Q: What does HISS give for a sheet of InSb3S2Te4 (space group P1) (1 layer)?
A: The computed band gap Eg is 1.2 eV.

Q: What does HISS give for TiAuAl (space group F-43m)?
A: The K0 is 140 GPa.